Computed values

tetragonal BaFe$_2$As$_2$(101) slab (space group I4/mmm, tetragonal), thickness t = 7.6 Å / GGA-PBEsol (remark: doubtful) / DOS near E$_F$ (about ±0.2 eV): 1.079 states/eV per atom
AuSn$_4$, (001)-oriented slab, thickness ≈ 10 Å, Bi substituted for the outermost Sn / optB88-vdW (remark: doubtful) / DOS near E$_F$ (about ±0.2 eV): 0.380 states/eV per atom
Hf4PtCd (space group C2/m), (100) surface, 5.6 Å film / r²SCAN / DOS near E$_F$ (about ±0.2 eV): 1.916 states/eV per atom
Pt2Mo-type VNi2 (space group Immm), (001) surface, 15.0 Å film / revPBE / DOS near E$_F$ (about ±0.2 eV): 1.099 states/eV per atom